{"formula": "bare Cu(100)", "case": "N atom (bonded to 2 C and Si, and to Cu of the surface) of intact adsorbed SiMe3(NMe2), coverage 0.99 per nm²", "xc": "PBEsol ΔSCF on r2SCAN+rVV10 geometries", "remark": "its lab check passed, but had no case like this; the hole is probably overscreened in this small cell", "N 1s core-level binding energy (CLBE, Fermi-level reference, aligned to one measured peak) [eV]": 399.31}
{"formula": "bare cubic TaN(100), distorted", "case": "surface N atom (bonded to 4 Ta, and to Hf of the adsorbate; 0.2 Å above the adsorbate-free surface's top heavy atom) beside intact adsorbed Hf(NMe2)4, coverage 0.65 per nm²", "xc": "RPBE ΔSCF on r2SCAN+rVV10 geometries", "remark": "its lab check passed, but had no case like this; the thin slab distorts; the surface is metastable, as it has a lower form; the slab is probably too thin, so it may be 0.4 eV off", "N 1s core-level binding energy (CLBE, Fermi-level reference, aligned to one measured peak) [eV]": 397.79, "XPS chemical shift of N 1s from the substrate component [eV]": -0.66}
{"formula": "bare β-Si3N4(0001)", "case": "N atom (bonded to H and 2 Si, and to Si of the surface) of intact adsorbed SiMe3(NHSiMe3), coverage 0.67 per nm²", "xc": "PBEsol ΔSCF on r2SCAN+rVV10 geometries", "remark": "its lab check passed, but had no case like this; the surface is metastable, as it has a lower form; at best metastable, as a reacted form is lower", "binding energy Eb of the nitrogen 1s level with respect to the vacuum level of the surface without adsorbates (calibrated to one measured line) [eV]": 405.19, "XPS chemical shift of N 1s from the substrate component [eV]": 2.38}
{"formula": "clean Cu₂O(111)", "case": "N atom (in C8H21N2Si; bonded to 2 C and Si) of reacted SiH2(NEt2)2 (split into C8H21N2Si (on Cu and O) and H (on Cu)), coverage = 0.81/nm2", "xc": "HSE06 ΔSCF on r2SCAN+rVV10 geometries", "remark": "its lab check passed, but had no case like this; another termination may be more stable; the surface is metastable, as it has a lower form; includes a rearrangement of the slab; other products may be lower", "binding energy Eb of the nitrogen 1s level with respect to the vacuum level of the surface without adsorbates (calibrated to one measured line) [eV]": 404.00}
{"formula": "aminated monoclinic HfO2(001), with 3.8 bridging NH2 and 3.8 bridging OH per nm²", "case": "surface N atom (bonded to 2 H, and to O of the adsorbate; donating an H bond to O; 2.0 Å above the adsorbate-free surface's top heavy atom) beside reacted O3 (split into HO2 (with H from the slab, on Hf) and H2NO (with NH2 from the slab, with no bond to the surface)), coverage 0.95 per nm²", "xc": "r2SCAN ΔSCF on r2SCAN+rVV10 geometries", "remark": "its lab check passed, but had no case like this; the surface is metastable, as it has a lower form; other products may be lower; less sure, as electrons probably drifted into a level that the hole pulls down", "binding energy Eb of the nitrogen 1s level with respect to the vacuum level of the surface without adsorbates (calibrated to one measured line) [eV]": 406.88}
{"formula": "p(2×2)-O/Ir(111) (0.25 ML, fcc hollow)", "case": "N atom (bonded to H, and to 3 Ir of the surface) of intact adsorbed NH, coverage = 0.98/nm2", "xc": "RPBE ΔSCF on r2SCAN+rVV10 geometries", "N 1s core-level binding energy (CLBE, Fermi-level reference, aligned to one measured peak) [eV]": 398.14}
{"formula": "clean TiN(100)", "case": "N atom (in C4H12HfN2; bonded to 2 C and Hf) of the adsorbed product of the step Hf(NMe2)3* → Hf(NMe2)2* + NMe2* (earlier: Hf(NMe2)4 dissociates at its bond to NMe2), coverage = 0.86/nm2", "xc": "r2SCAN ΔSCF on r2SCAN+rVV10 geometries", "remark": "its lab check passed, but had no case like this; the program warned about the relaxation's electronic state; the product may have lower forms; the hole is probably overscreened in this small cell", "N 1s core-level binding energy (CLBE, Fermi-level reference, aligned to one measured peak) [eV]": 398.48, "XPS chemical shift of N 1s from the substrate component [eV]": 1.27, "final-state contribution to the N 1s core-level shift relative to the substrate peak [eV]": 1.38}
{"formula": "bare NiSi (010) substrate (Pnma axes, b < a, c)", "case": "N atom (bonded to 2 H and C, and to Si of the surface) of intact adsorbed MeNH2, coverage = 0.89/nm2", "xc": "PBEsol ΔSCF on r2SCAN+rVV10 geometries", "remark": "its lab check passed, but had no case like this; the thin slab distorts; the surface is metastable, as it has a lower form", "N 1s core-level binding energy (CLBE, Fermi-level reference, aligned to one measured peak) [eV]": 400.99}
{"formula": "pristine Al(111)", "case": "N atom (bonded to 2 C and Hf, and to Al of the surface) of intact adsorbed HfCp(NMe2)3, coverage = 0.91/nm2", "xc": "PBEsol ΔSCF on r2SCAN+rVV10 geometries", "remark": "its lab check passed, but had no case like this; the hole is probably overscreened in this small cell", "N 1s core-level binding energy (CLBE, Fermi-level reference, aligned to one measured peak) [eV]": 399.47}
{"formula": "hydroxyl-terminated hexagonal La₂O₃(0001) with a surface OH density of 10.0 nm⁻²", "case": "N atom (bonded to 2 C, and to La of the surface) of intact adsorbed pyridine, coverage = 0.83/nm2", "xc": "HSE06 ΔSCF on r2SCAN+rVV10 geometries", "remark": "its lab check passed, but had no case like this; one of several forms of this termination; the surface is metastable, as it has a lower form; a little less sure, as it converged slowly", "binding energy Eb of the nitrogen 1s level with respect to the vacuum level of the surface without adsorbates (calibrated to one measured line) [eV]": 403.84}
{"formula": "amorphous Al2O3 with 7.2 OH per nm²", "case": "N atom (bonded to 2 C and Mo, and to Al of the surface) of intact adsorbed Mo(NtBu)2(NMe2)2, coverage 0.45 per nm²", "xc": "PBEsol ΔSCF on r2SCAN+rVV10 geometries", "remark": "its lab check passed, but had no case like this; one small patch, and a learned potential made the glass; the surface is metastable, as it has a lower form; at best metastable, as a reacted form is lower; a bond of the surface opens", "binding energy Eb of the nitrogen 1s level with respect to the vacuum level of the surface without adsorbates (calibrated to one measured line) [eV]": 404.12}
{"formula": "NH₂/H-terminated GaN(101̄0) (one NH₂ on each top-layer Ga, one H on each top-layer N)", "case": "surface N atom (bonded to 3 H and Ga; donating an H bond to N, donating an H bond to O; 0.1 Å above the adsorbate-free surface's top heavy atom) beside reacted acetylacetone (enol) (split into C5H7O2 (with no bond to the surface) and H (on N)), coverage = 1.01/nm2", "xc": "HSE06 ΔSCF on r2SCAN+rVV10 geometries", "remark": "its lab check passed, but had no case like this; other products may be lower", "binding energy Eb of the nitrogen 1s level with respect to the vacuum level of the surface without adsorbates (calibrated to one measured line) [eV]": 404.20, "XPS chemical shift of N 1s from the substrate component [eV]": 3.01}
{"formula": "clean AlN(101̄0)", "case": "surface N atom (bonded to 3 Al, and to Hf of the adsorbate; level with the adsorbate-free surface's top heavy atom) beside reacted Hf(NEtMe)4 (split into C9H24HfN3 (on Al and N) and C3H8N (on Al)), coverage = 0.59/nm2", "xc": "r2SCAN ΔSCF on r2SCAN+rVV10 geometries", "remark": "its lab check passed, but had no case like this; other products may be lower", "binding energy Eb of the nitrogen 1s level with respect to the vacuum level of the surface without adsorbates (calibrated to one measured line) [eV]": 400.94, "XPS chemical shift of N 1s from the substrate component [eV]": -0.17, "N 1s initial-state shift vs. the substrate line [eV]": -0.03, "final-state contribution to the N 1s core-level shift relative to the substrate peak [eV]": -0.14}
{"formula": "α-cristobalite SiO2(101) with 4.9 single silanols per nm²", "case": "N atom (in C4H13MoN2O; bonded to 2 C and Mo; one of 2 alike) of the adsorbed product of the step O-Mo(NMe2)3* + H2O → O-Mo(NMe2)2(OH)* + HNMe2 (earlier: Mo(NMe2)4 binds at O-H and loses NMe2 as HNMe2), coverage 0.61 per nm²", "xc": "r2SCAN ΔSCF on r2SCAN+rVV10 geometries", "remark": "its lab check passed, but had no case like this; not fully relaxed in its magnetic state; the product may have lower forms", "binding energy Eb of the nitrogen 1s level with respect to the vacuum level of the surface without adsorbates (calibrated to one measured line) [eV]": 403.83}